## methylated amorphous SiO2 (a model of SiOCH), with 2.8 Si-CH3 and 1.4 OH per nm², reaction Hacac → acac* + H* (by O-H scission, opening one of the surface's Si-O bonds; Hacac = acetylacetone (enol)), 1.45 nm² cell
r²SCAN+rVV10 results
remark: this method missed its lab check on barriers; a lower path may exist; one patch of a glass that a learned potential made; the slab may have a lower form
E_a from the adsorbed state: 1.67 eV
E_TS relative to the separated reactants: 0.83 eV

## mono-H-terminated Si(111), one H per top-layer Si, etch step (*Si)SiH2Cl + HF(g) → *SiH + SiH2ClF(g) (HF breaking the last Si-Si back bond), 1.15 nm² surface cell
ωB97M-V//r²SCAN+rVV10 with a CCSD(T) cluster correction results
remark: r2SCAN+rVV10 missed its lab check on barriers
intrinsic activation energy (relative to the adsorbed reactant): 1.84 eV
transition state energy with respect to the separated reactants: 1.63 eV
reverse activation energy from the adsorbed products: 2.90 eV

## Si₀.₅Ge₀.₅(100)-(2×1) surface, each dimer atom capped by one F, etch step (*Ge)SiF3 + *Ge-F → *Ge + *Ge + SiF4(g) (SiF4 leaving, with a neighbour's F; once the site has reacted with 2 F2), 1.22 nm² cell, Si site starting with 1.56, 1.59 and 1.59 Å bonds to F and one 2.36 Å bond to Ge
HSE06-D3(BJ)//r²SCAN+rVV10 with a ωB97M-V cluster correction results
remark: r2SCAN+rVV10 missed its lab check on barriers; one random arrangement of the alloy
activation energy barrier: 0.65 eV
reverse activation energy from the adsorbed products: 1.12 eV

## a-HfO₂ with a surface OH coverage of 6.7 per nm², reaction O-H* + APTES → O-Si(OEt)2(C3H8N)* + EtOH (APTES = (3-aminopropyl)triethoxysilane), 1.19 nm² supercell
ωB97M-V//r²SCAN+rVV10 results
remark: r2SCAN+rVV10 missed its lab check on barriers; one patch of a glass that a learned potential made
E_a from the adsorbed state: 1.11 eV
E_TS relative to the separated reactants: -1.08 eV

## otherwise clean Ge(001) surface in its 2×1 reconstruction under −1.5% in-plane strain, reaction BH2* → BH* + H* (decomposition of an adsorbed fragment; the group's H moves to a surface Ge atom that is three or more bonds from its site, and its B atom bonds to a surface Ge atom that is two bonds from its site) at the two atoms of one dimer (Ge-BH2 and Ge-H), 2.48 nm² surface cell
RPBE//r²SCAN+rVV10 results
remark: r2SCAN+rVV10 missed its lab check on barriers; a state with two lone dangling bonds may have a lower, spin-polarized form; the surface rearranged as it relaxed
barrier height: 1.83 eV
reverse activation energy: 0.99 eV

## (0001) face of beta-Si₃N₄ carrying 6.0 NH₂ and 6.0 NH groups per square nanometer, etch step (*N)2(*NH)Si(OCH3) + HF(g) + H2O(g) → (*N)2(*NH)SiF + CH3OH(g) + H2O(g) (HF replacing OCH3, with H2O as the proton's relay), 1.50 nm² surface cell
HSE06-D3(BJ)//r²SCAN+rVV10 results
remark: r2SCAN+rVV10 missed its lab check on barriers; a lower path may exist
energy barrier from the adsorbed reactants to the transition state: 1.84 eV
TS energy relative to isolated reactants: 0.60 eV
reverse activation energy relative to the adsorbed products: 1.91 eV

## otherwise hydrogen-covered 4H-SiC(0001), reaction C2H2(g) → C2H2* (addition to dangling bonds; one C atom bonds to each site) at two neighbouring top atoms (bare Si and bare Si), 0.98 nm² surface cell
r²SCAN+rVV10 results
remark: this method missed its lab check on barriers; a spin crossing wasn't calculated; no saddle was found
ΔE‡ (from the start of the path): 0.00 eV

## amorphous Al2O3 with 7.2 OH per nm², reaction O-H* + Hf(NO3)4 → O-Hf(NO3)3* + HNO3, 1.11 nm² cell
HSE06-D3(BJ)//r²SCAN+rVV10 results
remark: r2SCAN+rVV10 missed its lab check on barriers; includes a surface proton's move; one patch of a glass that a learned potential made; other bonds change too; the slab has a lower form
E_a from the adsorbed state: 1.08 eV